DFT results

[transition-state theory on rev-vdW-DF2//r2SCAN+rVV10] clean (100)-oriented TiN surface, reaction HexSH → C6H13S* + H* (by S-H scission, on the surface's metal atoms; HexSH = hexanethiol), cell footprint 1.16 nm², gas pressure set to 10 Pa (remark: this method missed its lab check on sticking probabilities; a structure isn't fully relaxed; assumes that the H is carried off; crowded by its periodic images; with estimated vibrations): log₁₀ of the net reaction rate per surface site (s⁻¹) at 150 °C, side reactions ignored = 4.2, log₁₀ of the net reaction rate per surface site (s⁻¹) at 250 °C, side reactions ignored = 3.5, log₁₀ of the net reaction rate per surface site (s⁻¹) at 350 °C, side reactions ignored = 2.7, log₁₀ of the net reaction rate per surface site (s⁻¹) at 450 °C, side reactions ignored = 2.2